Simulation summary

Q: What does HSE06 give for Alᵢ in wurtzite CdS (P6₃mc, #186) (remark: the guest may have taken a host atom's site)?
A: The nearest-neighbour distance d_NN of Al (neighbour: S), charge +3 is 2.24 Å, the nearest-neighbour distance d_NN of Al (neighbour: S), charge +2 is 2.27 Å and the nearest-neighbour distance d_NN of Al (neighbour: S), charge +1 is 2.32 Å.

Q: What does DD-RSH-CAM give for Alᵢ in 2H-MoS₂?
A: The nearest-neighbour distance d_NN of Al (neighbour: S), charge +3 is 2.39 Å and the nearest-neighbour distance d_NN of Al (neighbour: S), charge +1 is 2.43 Å.

Task: estimate the r2SCAN+rVV10 result for Alᵢ in 1T-HfS₂.
Answer: nearest-neighbour distance d_NN of Al (neighbour: S), charge +3 2.45 Å